First-principles data

crystal	system	functional	remark	minimum Al bond length at the lowest-energy domain-wall site [Å]	AIM charge of Al (Bader partitioning) at its optimal site at the domain wall [e]	shortest Al bond length in the preferred domain [Å]	Bader partial charge of the aluminum atom in its preferred domain [e]
Al on the Hf sublattice paired with a missing O atom at the 180° ferroelectric domain wall on (100) in polar orthorhombic (Pca2₁) Hf₀.₅Zr₀.₅O₂	tetragonal mode changes sign, polar-layer registry maintained, [001] cation ordering in alternating layers, defect charge +1, coordinates (0, 0, 0) and (0.25, -0.25, -0.25) referred to the paraelectric parent cell, 3-fold coordinated oxygen position, one complex in 51 Å² of wall	r2SCAN+rVV10	the defect changes its form as the wall passes	1.86	2.59	1.84	2.58